First-principles data

| Crystal | Symmetry | System | Method | Average distance from each atom to its closest neighbor [Å] | Vertical distance between the film's topmost and bottommost nuclei [Å] | Shortest interatomic distance [Å] |
|---|---|---|---|---|---|---|
| orthorhombic Al3P2As | Imm2 | (100) surface, 5.8-Å-thick slab | DFT-LDA | 2.348 | 4.420 | 2.313 |